Calculated properties

PBE run on LuScAl2O6 in R32, rhombohedral finished: calculated smallest valence-to-conduction band gap at the same k-point = 4.036 eV
PET-OMAD-S (machine-learned potential) run on chalcopyrite copper gallium selenide, under biaxial strain of -0.8% in the (001) plane finished: strain-induced change in total energy = 0.639 meV per atom, direction-averaged in-plane stress σ_ip (positive for tension) = -0.597 GPa
PBE run on Hf3WO8 in Cmmm finished: lattice parameter a = 6.823 Å, b-axis lattice constant = 6.905 Å, unit-cell parameter c = 6.342 Å, crystallographic density D_x = 9.418 g/cm³, mean nearest-neighbour (NN) spacing = 2.055 Å, minimum first-shell distance around Hf = 2.073 Å
PBEsol run on InGaAl2N4 in P3m1, trigonal (remark: without LO-TO splitting) finished: highest phonon wavenumber at q = 0 (without LO–TO splitting) = 782 1/cm